Simulation summary

rev-vdW-DF2 run on a-SiO2 (4.1 OH/nm²), band of the Hf-N stretch of N bonded to two C and Hf (mixed with the N-C stretch of CH2 bonded to C and N; the 2nd highest in wavenumber of 3 such; one mode per cell) at the reacting site after the step O-H* + Hf(NEtMe)4 → O-Hf(NEtMe)3* + HNEtMe, A_cell = 1.5 nm² (remark: one small patch, and a learned potential made the glass; the product may have lower forms) finished: mean length of the stretching bonds = 2.025 Å